First-principles data

Iron in an interstitial position (Fe_{i}) in 4H-SiC (4H polytype, charge +1, spin 3/2, about C3v symmetry, nucleus: C with 4 Si at 1.86 to 2.01 Å and 1 Fe at 2.09 Å, 2.09 Å from the atom with the most spin, mean of 3 alike) was studied in HSE06, where its isotropic HFCC for ¹³C equals 4.67 MHz, its ¹³C anisotropic hyperfine parameter b (A∥ = a + 2b) equals 1.40 MHz, its ∫(ρ↑ − ρ↓) dV over the atom's Voronoi cell equals 0.035 electrons, its s-orbital spin population in the atom's PAW sphere equals 0.002 electrons and its p contribution to the site's PAW-sphere spin magnetisation equals 0.014 electrons.
Within r2SCAN on HSE06 geometries, hydrogen in an interstitial position (H_{i}) in cubic C in Fd-3m, cubic (charge 0, spin 1/2, about D3d symmetry, nucleus: C with 4 C at 1.52 to 1.54 Å, 3.68 Å from the atom with the most spin, mean of 6 alike) (remark: in a test radical the isotropic part was over 25% off the all-electron value) is found to have an isotropic HFCC for ¹³C of 9.56 MHz and a ¹³C anisotropic hyperfine parameter b (A∥ = a + 2b) of 0.91 MHz.